Calculated properties

We ran HSE06 on r²SCAN geometries on an In atom (bonded to 5 O at 2.07 to 2.17 Å) in reduced-density amorphous InGaZnO4 (ρ = 4.75 g cm⁻³) (no defects, quench #5) (remark: such values missed their lab check, which had only other elements; a learned potential made the glass) and found that its ¹¹⁵In NMR quadrupolar coupling parameter C_Q is 121 MHz.

We ran HSE06 on r²SCAN geometries on an In atom (bonded to 5 O; 3.77 Å from the defect) at an O vacancy (charge +2; the missing O was bonded to 3 In; nearest metals In at 2.3 Å, In at 2.5 Å, In at 3.0 Å, In at 3.2 Å and In at 3.3 Å) in a-In–Ga–Zn–O with cation ratio In:Ga:Zn = 5:1:6 (remark: such values missed their lab check, which had only other elements; a learned potential made the glass; includes a lasting rearrangement of the glass) and found that its ¹¹⁵In NMR quadrupolar coupling parameter C_Q is 273 MHz.

We ran r2SCAN on an In atom (bonded to 5 O at 2.02 to 2.34 Å) in amorphous In-Ga oxide (In:Ga = 3:1) (defect-free, quenched sample 1) (remark: such values missed their lab check, which had only other elements; a learned potential made the glass) and found that its ¹¹⁵In NMR quadrupolar coupling parameter C_Q is -171 MHz and its asymmetry parameter η of the electric field gradient tensor is 0.60.